Computed values

1. rhombohedral Zn2ScSbO6 [R3], under uniaxial strain of +1.2% in the [0001] direction: GGA-PBEsol static dielectric constant 20.3
2. cubic Rb2SCl6 [Fm-3m]: GGA-PBEsol static dielectric constant 8.4
3. tetragonal BaLiSeH [P4/nmm]: r²SCAN+D4 static dielectric constant 35.5
4. monoclinic ordered SbGaS2.5Se0.5 [C2]: GGA-PBEsol static dielectric constant 25.2
5. rhombohedral CsSbCl6 [R-3], -1.2% biaxial strain parallel to (0001): r²SCAN static dielectric constant 5.5
6. YSc3InN5 [Imm2]: GGA-PBEsol (remark: doubtful) static dielectric constant 55.5
7. monoclinic HgTlCsS2 [P2/c]: r²SCAN static dielectric constant 9.3
8. Mg2Ge2AsP3 [C2]: GGA-PBEsol (remark: doubtful) static dielectric constant 12.7
9. Ca2Hf3O8 [C2/m], +2.25% shear strain between [100] and [010]: GGA-PBEsol static dielectric constant 15.5
10. tetragonal Be2SrP2 [I4/mmm]: GGA-PBEsol (remark: doubtful) static dielectric constant 26.2
11. Na2H2ClF3 [Pm]: r²SCAN+D3(BJ)-ATM static dielectric constant 5.0
12. monoclinic Al2CuSe3I [Cm], under 4 GPa: r²SCAN static dielectric constant 7.8
13. tetragonal ordered Rb0.5K0.5LiSe [P4mm]: r²SCAN+D3(BJ) static dielectric constant 7.6
14. monoclinic BaC2 [C2/m]: r²SCAN static dielectric constant 9.9
15. Fr2KBiH2F4 [I4/mmm]: r²SCAN+D4 static dielectric constant 21.5
16. cubic TaKF6 [Fm-3m]: GGA-PBEsol static dielectric constant 3.5